First-principles data

| formula | symmetry | case | functional | result |
|---|---|---|---|---|
| ZrNiGe | P63mc | (10-10) surface, 10.6 Å film | r2SCAN+rVV10 | workfunction 4.88 eV |
| monoclinic Pt3Pd2Ga | No. 12 | (010) face, 8.4 Å slab | PBEsol | E_surf 1.98 J m-2 |
| rhombohedral V2ZnN | No. 166 | - | LDA (VWN) | density of states within about 0.4 eV of the Fermi energy 0.707 states/eV per atom |
| cubic TiCu5 | No. 216 | Mn_Ti center, 1-in-4 replacement | r²SCAN | density of states within about 0.4 eV of the Fermi energy 0.545 states/eV per atom; spin polarization near the Fermi level -0.75 %; maximum local spin moment 4.165 Bohr magnetons |
| tetragonal ordered SrMo0.5W0.5O4 | No. 119 | - | HSE12s | calculated band gap 5.96 eV |
| SnAs | - | P substituting for As in a sheet, 1 in 18 | PBEsol | substitution energy 0.12 eV |
| hexagonal Ti3FeAl3Si2 | No. 189 | - | SCAN | E_f -0.52 eV per atom |
| tetragonal Ti4FeZn | No. 123 | - | PBEsol+DMFT | long-time d-shell moment in the paramagnet (maximum over sites) 0.153 Bohr magnetons; largest instantaneous d-shell magnetic moment 1.699 Bohr magnetons; ratio of the quasiparticle effective mass to the band mass 1.201 |